Computed values

Nb2AlYO8 [C2]
functional: MS2
remark: doubtful: it includes the strain energy of another functional's geometry
enthalpy of mixing ΔH_mix from the C2/c end members YNbO4 and AlNbO4: 81.75 meV/atom